According to VASP (PBEsol with hybrid band edges), Nb-doped MoS2 (10^19 cm⁻³) grown at 475 °C with an anion share of 0.1 (remark: an upper limit) has a log10 of the compensating charge per cm³ of 12.
At the HSE06 defect energies in mass action level, WS2, doped with 10^19.3 cm⁻³ Ta, grown at 600 °C with anion share 0.3 and 10^−3.5 bar of hydrogen, annealed at 425 °C (remark: hydrogen from H2 or its compound with the anion, whichever gives it the lower chemical potential; an upper limit) shows a log10 of the compensating charge per cm³ of 12.
According to VASP (PBEsol), ZnTe, doped with 10^16.9 cm⁻³ Ag, grown at 620 °C with anion share 1 (remark: an upper limit) has a log10 of the compensating charge per cm³ of 12.
At the HSE (25% exact exchange in Si, 33% in Ge) defect energies with mass action level, Ge with 25% Si, doped with 10^20.37 cm⁻³ In, grown at 425 °C (remark: an upper limit) shows a log10 of the compensating charge per cm³ of 12.
According to our DFT code (r2SCAN), magnesium-doped CuAlO2 containing 50 mol% CuGaO2, with a dopant concentration of 10^19.9 cm⁻³, after growth in 10^−2 bar of hydrogen at 700 °C, copper share 1 and anion share 0.6 followed by annealing at 600 °C (remark: hydrogen from H2 or its compound with the anion, whichever gives it the lower chemical potential; an upper limit) has a log10 of the compensating charge per cm³ of 12.
According to our DFT code (r2SCAN), 350 °C-annealed GaSb with a GaAs content of 25% and zinc doping of 10^19.35 cm⁻³ (growth conditions: 400 °C, anion share 0.5, 10^−4 bar hydrogen) (remark: an upper limit) has a log10 of the compensating charge per cm³ of 12.
At the VASP (PBEsol with hybrid band edges) level, germanium–silicon containing 45% silicon and 10^16.6 aluminum atoms/cm³, annealed at 300 °C following growth at 600 °C in a hydrogen ambient of 10^−1 bar (remark: an upper limit) shows a log10 of the compensating charge per cm³ of 12.
According to VASP (PBEsol with hybrid band edges), Ge, doped with 10^19.8 cm⁻³ Ga, grown at 700 °C (remark: an upper limit) has a log10 of the compensating charge per cm³ of 12.
At the VASP (PBEsol) level, Zn-doped GaSb (10^18.16 cm⁻³) grown at 425 °C with an anion share of 0.7 (remark: an upper limit) shows a log10 of the compensating charge per cm³ of 12.
At the DFT code (r2SCAN) level, a crystal of GaP with zinc doping of 10^17 per cm³, thermally annealed at 475 °C following 500 °C growth at anion share 0.5 under hydrogen at 10^−1 bar (remark: an upper limit) shows a log10 of the compensating charge per cm³ of 12.
According to our DFT code (r2SCAN), GaAs, doped with 10^17.5 cm⁻³ Cd, grown at 475 °C with anion share 0.4 (remark: an upper limit) has a log10 of the compensating charge per cm³ of 12.
At the HSE (33% exact exchange) defect energies in mass action level, Mg-doped GaAs (10^17.2 cm⁻³) grown at 520 °C with an anion share of 0.6 (remark: an upper limit) shows a log10 of the compensating charge per cm³ of 12.
According to VASP (PBEsol), carbon-doped WS2 grown at 900 °C and anion share 1 with a dopant concentration of 10^17 cm⁻³ (remark: an upper limit) has a log10 of the compensating charge per cm³ of 12.
At the DFT code (r2SCAN) level, 675 °C-annealed MoS2 with a WS2 content of 30% and niobium doping of 10^20.7 cm⁻³ (growth conditions: 1100 °C, anion share 0.88, 10^−4 bar hydrogen) (remark: hydrogen from H2 or its compound with the anion, whichever gives it the lower chemical potential; an upper limit) shows a log10 of the compensating charge per cm³ of 12.
According to HSE with exchange set by host (25% Si, 33% Ge), SiGe grown at 900 °C with 5% Ge and B doping of 10^19.23 cm⁻³ (remark: an upper limit) has a log10 of the compensating charge per cm³ of 12.
At the DFT code (r2SCAN) level, MoSe2, doped with 10^20.51 cm⁻³ Nb, grown at 1100 °C with anion share 0.7 (remark: an upper limit) shows a log10 of the compensating charge per cm³ of 12.
According to HSE (25% exact exchange in Si, 33% in Ge) defect energies with mass action, Si grown at 1200 °C and doped with B to 10^18.15 cm⁻³ (remark: an upper limit) has a log10 of the compensating charge per cm³ of 12.
At the VASP (PBEsol) level, a crystal of SnSe with sodium doping of 10^19.03 per cm³, thermally annealed at 250 °C following 380 °C growth at anion share 1 under hydrogen at 10^−2 bar (remark: an upper limit) shows a log10 of the compensating charge per cm³ of 12.
According to our DFT code (r2SCAN), Si grown at 500 °C and doped with Ga to 10^20 cm⁻³ (remark: an upper limit) has a log10 of the compensating charge per cm³ of 12.
According to VASP (PBEsol), Zn-doped GaAs (10^17.6 cm⁻³) grown at 500 °C with an anion share of 0.5 (remark: an upper limit) has a log10 of the compensating charge per cm³ of 12.
At the VASP (PBEsol) level, carbon-doped GaAs grown at 550 °C and anion share 0.42 with a dopant concentration of 10^15.5 cm⁻³ (remark: an upper limit) shows a log10 of the compensating charge per cm³ of 12.
At the DFT code (r2SCAN) level, Na-doped SnS (10^18 cm⁻³) grown at 400 °C with an anion share of 1 (remark: an upper limit) shows a log10 of the compensating charge per cm³ of 12.
According to HSE (25% exact exchange, 33% in cubic BN) defect energies in mass action, Be-doped BAs (10^18.55 cm⁻³) grown at 900 °C with an anion share of 1 (remark: an upper limit) has a log10 of the compensating charge per cm³ of 12.
At the VASP (PBEsol with hybrid band edges) level, Na-doped SnO (10^17.5 cm⁻³) grown at 400 °C with an anion share of 1 (remark: an upper limit) shows a log10 of the compensating charge per cm³ of 12.
At the VASP (PBEsol) level, CuAlO2 with 10^15 magnesium dopant atoms per cubic centimetre, synthesized at 1100 °C with the anion share set to 1 and the copper share to 0.5 shows a log10 of the compensating charge per cm³ of 16.72 and a supersaturation of -2.10 eV.
According to VASP (PBEsol), a doped diamond (C) sample (dopant B, dopant density 10^20.38/cm³, growth temp. 1700 °C) (remark: an upper limit) has a log10 of the compensating charge per cm³ of 12.
According to HSE (33% exact exchange) defect energies in mass action, Li-doped CuI (10^16 cm⁻³) grown at 150 °C with an anion share of 0.8 (remark: an upper limit) has a log10 of the compensating charge per cm³ of 12.
At the HSE06 defect energies in mass action level, MoS2 with 15% WS2, doped with 10^17.95 cm⁻³ P, grown at 650 °C with anion share 0.67 (remark: an upper limit) shows a log10 of the compensating charge per cm³ of 12.
According to VASP (PBEsol with hybrid band edges), Nb-doped WSe2 (10^18.5 cm⁻³) grown at 650 °C with an anion share of 0.3 (remark: an upper limit) has a log10 of the compensating charge per cm³ of 12.
At the DFT code (r2SCAN) level, Be-doped GaAs (10^17.3 cm⁻³) grown at 500 °C with an anion share of 0.65 (remark: an upper limit) shows a log10 of the compensating charge per cm³ of 12.
At the VASP (PBEsol) level, As-doped ZnTe (10^18 cm⁻³) grown at 600 °C with an anion share of 0.2 (remark: an upper limit) shows a log10 of the compensating charge per cm³ of 12.
At the DFT code (r2SCAN) level, 4H-SiC:Al ([Al] = 10^17.55 cm⁻³, growth temperature 1500 °C, anion share 0.8) (remark: an upper limit) shows a log10 of the compensating charge per cm³ of 12.